crystal; case; theory; remark; result
monoclinic HfO2; substitutional S on the O site, charge +3, spin 1/2, on the O site with 3 Hf at a mean 2.08 Å, about C1 symmetry, nucleus: O with 1 S at 1.70 Å and 3 Hf at 2.21 to 2.33 Å, 1.7 Å from the atom with the most spin; PBEsol on HSE06 geometries; this charge is never the stable one; "isotropic hyperfine interaction with the oxygen-17 nucleus -18.8 MHz; b(¹⁷O) in A∥ = a + 2b -22.1 MHz; ¹⁷O quadrupolar coupling constant C_Q -6.60 MHz; Voronoi spin population of the atom 0.132 electrons"
free-standing α-Ga2O3(11-20) slab (corundum, R-3c) with 6 cation layers; indices for (a, b, c) = (5.0, 5.0, 13.4) Å, 4 H2O(ads) per 39 Å² on each side; r2SCAN on r2SCAN+rVV10 geometries; the same calculation in r2SCAN+rVV10 missed its lab check; "surface energy γ (mean of both faces, relative to the crystal and free H2O at 0 K) -0.50 J m⁻²; average adsorption energy E_ads per H2O molecule, referenced to the clean slab (negative if favourable) -1.286 eV"
In-Zn-O in the amorphous phase (In:Zn at. ratio 2:1); Zn atom (bonded to 4 O at 1.91 to 2.05 Å), pristine, quenched model 1; r2SCAN with semicore states; "such values missed their lab check; a learned potential made the glass"; ⁶⁷Zn quadrupole coupling C_Q (eQV_zz/h) 19.6 MHz
amorphous Si3N4 slab terminated by F (4.3 per nm²) and NH (4.3 per nm²); reaction N-H* + MoCl5 → N-MoCl4* + HCl, 1.16 nm² surface unit cell, gas-phase pressure of 10 Pa; transition-state theory on HSE06-D3(BJ)//r2SCAN+rVV10; "not checked against measurements; its edge-sharing tetrahedra may be unusually reactive; one patch of a glass that a learned potential made; the slab has a lower form"; "k_B T² d ln k_des/dT for the gaseous product at 250 °C 0.36 eV; log10 of the first-order rate constant for desorption of the gaseous product in s⁻¹ at 250 °C 11.3"